When FeMn4 [I4/m] (at 8 GPa) is calculated with DFT-HSE06, the net spin moment is 0.00 Bohr magnetons per atom.
We ran LDA (VWN) on Gd2BiO2 [I4/mmm] and found that its net spin moment is 2.79 Bohr magnetons per atom.
When monoclinic nickel phosphorus triselenide (NiPSe3) [C2/m] ((001)-plane biaxial strain: +2.4%) is calculated with DFT-HSE06 (remark: not the ground state), the net spin moment is 0.40 Bohr magnetons per atom.
When cubic Ni3Rh [Pm-3m] is calculated with DFT-r2SCAN, the net spin moment is 0.88 Bohr magnetons per atom.
We ran DFT (LDA) on Fe8In [I4/mmm] and found that its net spin moment is 2.05 Bohr magnetons per atom.
When SnVSe2Te2 [P3m1] is calculated with LDA+SOC, the net spin moment is 0.12 Bohr magnetons per atom.
We ran DFT-PBEsol on orthorhombic YCo4Sn [Cmmm] and found that its net spin moment is 0.74 Bohr magnetons per atom.
We ran DFT-PBEsol on trigonal ordered Mg1.5Hg0.5MnSe3 [P3m1] (cell parameters taken from Mg3Mn2HgS6) and found that its net spin moment is 0.82 Bohr magnetons per atom.
We ran r²SCAN+SOC on tetragonal LaTi2Mn3 [P4/mmm] (remark: doubtful) and found that its net spin moment is 0.97 Bohr magnetons per atom.
We ran r²SCAN+SOC on Sc3Co2Ga [P4/mmm] (-3.6% uniaxial strain along [001]) and found that its net spin moment is 0.18 Bohr magnetons per atom.
We ran SCAN on L10 CrPt [P4/mmm] and found that its net spin moment is 0.00 Bohr magnetons per atom.
When hexagonal chromium(II) sulfide (CrS) [P63/mmc] is calculated with DFT-r2SCAN (remark: not the ground state), the net spin moment is 1.99 Bohr magnetons per atom.
When Co2CrTe4 [P-42m] is calculated with r²SCAN+rVV10 (remark: not the ground state), the net spin moment is 0.79 Bohr magnetons per atom.
We ran PBEsol+SOC on rhombohedral GdYIr3Ga [R3m] and found that its net spin moment is 1.16 Bohr magnetons per atom.
We ran DFT (LDA) on cubic Ru3Si [Fm-3m] and found that its net spin moment is 0.30 Bohr magnetons per atom.
When hexagonal Mn2Ge [P63/mmc] is calculated with HSE12, the net spin moment is 2.92 Bohr magnetons per atom.
We ran optB86b-vdW on A15 V3Al (remark: doubtful) and found that its net spin moment is 0.14 Bohr magnetons per atom.
We ran HISS on Co2AlSi [Fm-3m] (+1.6% biaxial strain in the (110) plane, other dimensions held) and found that its net spin moment is 0.37 Bohr magnetons per atom.
When cubic FeIr7 [Fm-3m] is calculated with BEEF-vdW (remark: not the ground state), the net spin moment is 0.52 Bohr magnetons per atom.
We ran BEEF-vdW on monoclinic CaFe2I6 [C2/m] (cell parameters taken from PbFe2I6) and found that its net spin moment is 0.89 Bohr magnetons per atom.
When tetragonal Sc3CoNiPt [I4/mmm] is calculated with DFT-PBEsol, the net spin moment is 0.07 Bohr magnetons per atom.
We ran DFT-HSE06 on cubic MnGa [Pm-3m] and found that its net spin moment is 2.07 Bohr magnetons per atom.
We ran LDA (VWN) on Co6ZnGaSn4 [P6/mmm] and found that its net spin moment is 0.25 Bohr magnetons per atom.
When tetragonal NiZnAl [P42/mmc] (cell parameters taken from NiZnGa) is calculated with TM, the net spin moment is 0.00 Bohr magnetons per atom.